First-principles data

formula & space group & case & functional & remark & result \\
\hline
(001) NaCl-type lutetium bismuthide surface & - & 6.2 Å film & revPBE & doubtful: it includes the strain energy of another functional's geometry & γ$_{surf}$ 0.38 J/m² \\
(001) B20 nickel monosilicide surface & P2$_1$3 & 4.5 Å film & PBEsol & - & mean nearest-neighbor separation 2.275 Å; z$_{max}$ − z$_{min}$ of the slab's atomic positions 2.833 Å; shortest interatomic distance 2.257 Å \\
WHfO4 & Pmmm & Nb substituting for Hf (site 2 of 2), 1 in 6 & PBE & doubtful: the cells may differ in a second way, such as a distortion that only some of them made, so their differences needn't come from the stated change & density of states within about 0.4 eV of the Fermi energy 0.491 states/eV per atom \\
ordered Cu$_2$MnSi$_{0.5}$Ge$_{0.5}$S$_4$ & Pm & - & MACE-MPA-0 (machine-learned potential) & - & G$_{VRH}$ 25.13 GPa; Young's modulus E in the Hill approximation 67.50 GPa; Γ-point frequency of the computational cell's topmost phonon branch 447.9 1/cm; mixing enthalpy with respect to Pmn21 Cu$_2$MnGeS$_4$ and Pmn21 Cu$_2$MnSiS$_4$ 1.468 meV per atom; Poisson's ratio (Voigt–Reuss–Hill average) 0.343; polycrystalline longitudinal elastic wave velocity v$_l$ 5.180 km/s \\
carbon & R$\bar{3}$m & B substitutional (B$_{\mathrm{C}}$) (site 2 of 2), 1 in 64 & rVV10 & doubtful & substitution energy E$_{sub}$ 0.90 eV \\
Hf2SSe2Te & Pm & sheet, 1 layer & r2SCAN+D3(BJ) & - & EA 4.81 eV \\
(11$\bar{2}$0) C2 K2 Pt1 surface & P$\bar{3}$m1 & 7.8 Å film & PBE & - & EA 2.25 eV \\
(11$\bar{2}$0) Li1 Na2 O4 Sb1 surface & P$\bar{6}$m2 & 3.6 Å film & MACE-MPA-0 (machine-learned potential) & - & γ$_{surf}$ 0.23 J/m² \\